First-principles data

Compound & Case & Theory & Result \\
\hline
first transition state in the aqueous cleavage of the Si-H bond of SiH-H on an edge of a ten-atom cage cut from silicon and capped with H, as on a (100) face (a cluster model of silicon) by HF2⁻ with NH4⁺ & 3 further explicit waters, etchant at 1 mol/L, its parts already together, associative path; at this point: Si-F forms and 2 H transfers & B3LYP-D4/C-PCM & Si-H bond distance (bond to the leaving group) 1.485 Å; imaginary frequency magnitude 167 1/cm; bond-forming Si–F distance 2.166 Å; attack angle relative to the bond to the leaving group 82 degrees \\
first transition state in the aqueous oxidation of the Si-H bond of Si(SiH3)(PH2)(OH)-H (a cluster model of silicon with phosphorus) by peracetic acid & 3 further explicit waters, etchant at 1 mol/L, multistep oxidation; at this point: Si-O forms and H transfer & B3LYP-D4/C-PCM & Si-H bond distance (bond to the leaving group) 1.488 Å; imaginary frequency magnitude 380 1/cm; bond-forming Si–O distance 2.157 Å; attack angle relative to the bond to the leaving group 75 degrees \\
first transition state in the aqueous cleavage of the Si-H bond of Si(SiH3)2(OH)-H (a cluster model of silicon) by OH⁻ with N(CH3)4⁺ & 3 further explicit waters, etchant at 1 mol/L, its parts already together, associative path; at this point: Si-O forms and H transfer & B3LYP-D4/C-PCM & Si-H bond distance (bond to the leaving group) 1.478 Å; imaginary frequency magnitude 587 1/cm; bond-forming Si–O distance 2.601 Å; attack angle relative to the bond to the leaving group 73 degrees \\
the gas-phase protolysis SiH2(N(CH3)2)(OCH3) + CH3OH → SiH(N(CH3)2)(OCH3)2 + H2 & - & ωB97X-D3(BJ) & reacting Si-H bond length in reactant 1 1.49 Å; first-reactant Mayer bond order for the Si–H bond that undergoes reaction 0.95; Hirshfeld charge of Si in the first reactant 0.41 e; internuclear distance of the reacting H–O bond in the second reactant 0.96 Å; MBO of the reacting H–O bond in reactant 2 0.98 \\
intermediate in the aqueous oxidation of the Si-H bond of Si(GeH3)(SiH3)2-H (a cluster model of SiGe) by H2O2 & 3 further explicit waters, etchant at 1 mol/L, multistep oxidation; at this point: adduct & B3LYP-D4/C-PCM & Si-H bond distance (bond to the leaving group) 1.493 Å; interatomic distance between Si and O in the new bond 1.946 Å; bond angle between the newly attached and departing groups 88 degrees \\
the second transition state in the aqueous oxidation of the Si-H bond of SiH(GeH3)2-H (a cluster model of SiGe) by ClO⁻ & 3 further explicit waters, etchant at 1 mol/L, multistep oxidation; at this point: H-O forms, Si-H breaks and O-Cl breaks & B3LYP-D4/C-PCM & Si-H bond distance (bond to the leaving group) 1.569 Å; imaginary frequency magnitude 475 1/cm \\